Calculated properties

| Compound | Space group | Case | Functional | Remark | Result |
|---|---|---|---|---|---|
| CuO8P2Sr2 | C2/m, #12 | - | PBEsol+DMFT | not the ground state | largest lasting moment of a d shell in the paramagnet 0.856 μB; largest instantaneous moment of a d shell 0.936 μB |
| chalcopyrite ZnSnP2 | I-42d | Pt substituting for Sn, 1 in 10 | OFR2 | doubtful: it includes the strain energy of another functional's geometry | substitution energy 1.1 eV |
| Al4CaO7 | C2/c, #15 | point defect Fe_Al (site 2 of 2), 1 in 16 | DFT-PBEsol | - | net spin moment of the cell 5 μB; largest spin moment on one atom 3.658 μB |
| NiZn6 | Cmcm, #63 | point defect Cd_Zn (next to 2 Ni and 7 Zn), 1 in 24 | DFT (LDA) | doubtful: it includes the strain energy of another functional's geometry | substitution energy 0.2 eV |
| CoMnSiV | F-43m, #216 | (110)-oriented surface, 4.0 Å film | DFT-PBEsol | doubtful | density of states within about 0.2 eV of the Fermi level 0.873 states/eV per atom; spin polarisation near the Fermi level -29.57 %; largest spin moment on one atom 1.224 μB |
| ordered Cd0.5Zn0.5Te | Pmc21, #26 | (010)-oriented surface, 7.7 Å film | SOGGA | - | surface energy 0.3 J/m2 |
| Se4VZr | P2/m, #10 | point defect As_Se (next to 1 V and 2 Zr), 25% As | rVV10 | - | density of states within about 0.4 eV of the Fermi level 0.500 states/eV per atom; net spin moment of the cell 0.000 μB; largest spin moment on one atom 0.000 μB |
| Bi2Sr3 | R-3c, #167 | (10-11)-oriented surface, 10.4 Å film | DFT-PBEsol | - | electron affinity 2.9 eV |
| ZrIrP | P31m | Ru substituting for Ir, 1 in 9 | MACE-MPA-0 (machine-learned potential) | - | substitution energy -0.1 eV |
| NiPbF6 | R-3 | (10-10) surface, 4.5 Å film | DFT (r2SCAN) | - | electron affinity 6.5 eV |
| Mg3Nb6O11 | P-3m1, #164 | point defect B_O (next to 1 Mg and 3 Nb), 1 in 22 | SevenNet-l3i5 (machine-learned potential) | - | substitution energy 6.0 eV |
| Ti2V2W3 | R-3m, #166 | neutral vanadium-on-tungsten antisite (8-fold site), 28-atom cell, from the pure elements | PET-OMat-S (machine-learned potential) | - | formation energy 0.2 eV |
| AgAl7 | P4/mmm, #123 | point defect Al_i×, 32-atom cell | DFT (r2SCAN) | - | density of states within about 0.4 eV of the Fermi level 0.334 states/eV per atom |
| GaLaRh | P-62m, #189 | (10-10)-oriented surface, 6.1 Å film | DFT (r2SCAN) | - | mean distance to the nearest neighbour 2.707 Å; distance between the film's outermost nuclei 4.951 Å; shortest distance between two atoms 2.580 Å |
| ordered Cd0.75Hg0.25S0.75Te0.25 | Pmm2, #25 | point defect Bi_S (site 2 of 3), 1 in 12 | hybrid DFT (HSE06) | - | calculated gap between filled and empty levels 0.000 eV |
| CdK2SiTe4 | - | (100)-cut slab, about 13 Å thick (on the ordered crystal's own axes), with S for the outermost Te | hybrid DFT (HSE06) | - | calculated smallest direct gap 2.498 eV |